{"compound": "Sc in place of one Al atom 4.0 Å below the Al-terminated Al3Ti(110) surface", "method": "rev-vdW-DF2", "h_Sc above the clean-surface top atomic plane [angstrom]": -3.94, "off-center displacement of Sc [angstrom]": 0.03, "distance between Sc and the closest Ti atom [angstrom]": 2.81, "distance between Sc and the closest Al atom [angstrom]": 2.89, "QTAIM charge of Sc [e]": 1.01, "largest atomic displacement in the host lattice [angstrom]": 0.23}
{"compound": "Sc-doped Cu(111) (one substitutional dopant, site 2.1 Å below the surface)", "method": "rev-vdW-DF2", "h_Sc above the clean-surface top atomic plane [angstrom]": -1.89, "off-center displacement of Sc [angstrom]": 0.17, "distance between Sc and the closest Cu atom [angstrom]": 2.60, "QTAIM charge of Sc [e]": 1.39, "largest atomic displacement in the host lattice [angstrom]": 0.24}